Computed values

## Sb at an Ru site in a-Ru₈₀P₂₀, site average
PBEsol on r2SCAN geometries results
remark: not checked against measurements; a learned potential made the glass; some hops end in hardly any well; sites were chosen for an easy hop of the host's atom
barrier to hop into a neighbouring Ru vacancy: 0.57 eV